Calculations on mobile electrons in K₂NiAs₂ [Cmcm] with HSE06+SOC yield a highest power factor normalised by the relaxation time at 300 K of 14 ×10¹⁰ W/(m K² s), a highest power factor normalised by the relaxation time at 600 K of 37 ×10¹⁰ W/(m K² s) and a highest power factor normalised by the relaxation time at 900 K of 64 ×10¹⁰ W/(m K² s).
Calculations on LaSnSbO6 [P312] with r²SCAN (remark: signs depend on the cell's orientation) yield a linear EO (Pockels) coefficient r22 of 0.49 pm/V and a linear EO (Pockels) coefficient r41 of -0.20 pm/V.
With r²SCAN, we obtain for Ca₂Cu(PO₄)₂ [C2/m] a d_NN(P–O) of 1.52 Å, a d_NN(Cu–O) of 1.93 Å and a d_NN(Ca–O) of 2.33 Å.
Calculations on α-Sr₂V₂O₇ [P1̄] with r²SCAN yield a specific heat at constant volume at 298 K of 0.530 J/(g K).